According to RPBE on r²SCAN+rVV10 geometries, ferroelectric orthorhombic (Pca2_1) ZrO₂(001) sandwiched between RuAl(110) electrodes under short-circuit conditions (8 cation planes thick, CsCl-type RuAl strained to fit the film, abrupt single-domain model, polarization counted from cubic fluorite, polarized from bottom to top, with one O moved from the film's outermost layer into the electrode at the bottom interface, one per 80 Å², neutral cell) (remark: the same calculation in r2SCAN+rVV10 missed its lab check) has an energy to transfer that O atom into the electrode of 2.49 eV.

At the r²SCAN+rVV10 level, a Pca2_1 Hf₀.₅Zr₀.₅O₂ (011) slab in vacuum (8 cation layers) (polar axis c, Hf and Zr in alternate planes, with 1 × (O added as a peroxide) on each face per 37 Å² cell, faces named by its polarization as cut) (remark: not checked against measurements; the film left that phase as it relaxed, and what it became depends on the search) shows an interlayer spacing between cation layers 1 and 2 (numbered from the positively polarized surface) of 1.149 Å, an interlayer spacing between cation layers 2 and 3 (numbered from the positively polarized surface) of 2.501 Å, an interlayer spacing between cation layers 3 and 4 (numbered from the positively polarized surface) of 1.273 Å, an interlayer spacing between cation layers 4 and 5 (numbered from the positively polarized surface) of 2.408 Å, an interlayer spacing between cation layers 5 and 6 (numbered from the positively polarized surface) of 1.273 Å and an interlayer spacing between cation layers 6 and 7 (numbered from the positively polarized surface) of 2.501 Å.

At the LC-ωPBE-D3(BJ)/SMD//B3LYP-D4 level, the aqueous cleavage of the Ge-Ge bond of Ge(GeH3)(OH)2-GeH3 (a cluster model of germanium) by HF2⁻ (6 further explicit waters, etchant at 1 mol/L, associative path) (remark: this method missed its lab check; ωB97M-V's barriers for Ge and SiGe are far above those from measured etch rates) shows an overall free-energy barrier ΔG‡ (25 °C, largest climb from the reactants or any earlier minimum) of 137.5 kJ mol⁻¹ and a log10 of the reaction rate per bond in 1/s from the Eyring equation at 25 °C with 1 M etchant of -11.3.

According to DFT-HSE06, a tantalum–aluminum defect pair (Ta_Hf–Al_Hf) in o-HfO₂ in No. 29 (charge +1, spin 1/2, about C1 symmetry, nucleus: O with 1 Al at 1.95 Å and 2 Hf at 2.33 to 2.46 Å, with the most spin) (remark: the electron may be partly the host's own) has a principal component of A(¹⁷O) with the smallest absolute value of 70.0 MHz, a ¹⁷O principal hyperfine coupling constant (middle by magnitude) of 70.3 MHz, a largest-magnitude principal value of the ¹⁷O hyperfine tensor of -288 MHz and a core-polarization contribution to the ¹⁷O isotropic hyperfine coupling constant of 102 MHz.

At the RPBE//rev-vdW-DF2 level, Ru(hfac)2(CO)2 adsorbed on Ru(0001) precovered with 15.7 Zn per nm² (1.59 nm² cell, hfac: hexafluoroacetylacetonate) (remark: the same calculation in rev-vdW-DF2 missed its lab check on clean surfaces; the clean surface was searched harder than the layer; it binds differently on the clean surface) shows an E_ads − E_ads(clean surface), positive if weaker of -0.78 eV.

At the HSE06 on r²SCAN+rVV10 geometries level, (La, Sc) co-doped Ruddlesden-Popper Sr₅Ti₄O₁₃ (1 La on Sr sites and 1 Sc on Ti sites per 2 formula units) (most favorable arrangement found, P1 symmetry, no external stress) (remark: not checked against measurements) shows a computed band-gap energy of 3.41 eV.

According to DFT-r2SCAN, a vanadium dopant on an aluminum site in w-AlN (spin state with total moment 0 μB for defect charge +2 and 1 μB for defect charge +1) (remark: such values missed their lab check) has a structural relaxation energy of the q = +2 state from the atomic positions of the q = +1 state of 0.70 eV, a Huang–Rhys S of the final charge state +2 after a vertical transition at the geometry of charge state +1 of 8.0, an accepting-mode phonon energy ħΩ for charge state +2, along the +2/+1 configuration coordinate of 81 meV, a structural relaxation energy of the q = +1 state from the atomic positions of the q = +2 state of 0.73 eV, a Huang–Rhys S of the final charge state +1 after a vertical transition at the geometry of charge state +2 of 8.5 and an accepting-mode phonon energy ħΩ for charge state +1, along the +2/+1 configuration coordinate of 79 meV.

At the rev-vdW-DF2 on r²SCAN+rVV10 geometries level, the reaction Zn-O + NH3 → Zn-NH2 + H-O of one molecule with one Zn-O bond in amorphous phase of ZnSnO₃ (one 2.01 Å bond, chosen for its low-lying saddle point, between the attacked Zn (bonded to 4 O) and the leaving O (bonded to 2 Sn and 1 Zn, at 98° and 132° to the bond)) (remark: barely checked against measurements; a learned potential made the glass; other bonds change too; probably about 0.2 eV too low, to judge by coupled cluster on molecules; the search is unsure in glasses with a metal; a higher saddle may lie on the way) shows an E_act with respect to the molecule's most favorable state next to the bond of 0.55 eV.

At the PBEsol on r²SCAN+rVV10 geometries level, a free-standing (001) film of 6 cation layers cut from monoclinic (P21/c) ZrO2 (2×1 cell, bare, doped with 2 Gd for Zr and 1 O vacancy per 54 Å² cell, dopants in the second cation layer) (remark: not checked against measurements; includes a lasting rearrangement of the host) shows a solution energy relative to bixbyite Gd₂O₃ and monoclinic ZrO₂ of -0.163 eV per Gd and a Δ(E_vac,near − E_vac,far) on doping (faces near to and far from the dopants) of -0.49 eV.

According to HSE06-D3(BJ)//r²SCAN+rVV10, the reaction H2O(g) → OH* + H* (dissociative adsorption) at facing atoms of two dimer rows (bare Si and bare Si) on (2×1) reconstruction of clean Si(001) (2.36 nm² supercell) (remark: its k-points omit Γ, so the gap may be too wide) has a computed thin-slab band gap including surface states before the reaction of 0.94 eV, an energy of the slab's highest occupied state with respect to vacuum prior to reaction of -5.49 eV, a slab LUMO energy relative to vacuum before the reaction step of -4.55 eV and a computed E_gap (thin slab, incl. surface states, TS) of 0.65 eV.

According to DFT-HSE06, interstitial Pt in zinc-blende GaP in F-43m (remark: a lower state may be missing; spin-orbit coupling matters here, and is left out; less sure for a partly filled d or f shell; this method missed its lab check) has an E(+/0) - E_VBM of 0.38 eV and an E_CBM - E(+/0) of 1.88 eV.

According to r²SCAN+rVV10, the reaction NH3(g) → N(surface) + 3/2 H2(g) on N-covered Ir(100) at a coverage of 10.2 N atoms/nm², starting from the clean surface (1.18 nm² surface cell) (remark: this method missed its lab check; a rebuilt layer, which a real surface needn't reach) has a cumulative average reaction energy up to this coverage, starting from zero of 1.02 eV.